DFT results

Formula & Symmetry & System & Theory & Energy relative to the unstrained cell [meV/atom] & Mean in-plane stress, positive in tension [GPa] \\
\hline
ordered Si$_{0.5}$Ge$_{0.25}$Sn$_{0.25}$ & P3m1, trigonal & +3% (0001) biaxial strain & PET-OMAD-S (machine-learned potential) & 17.67 & 3.778 \\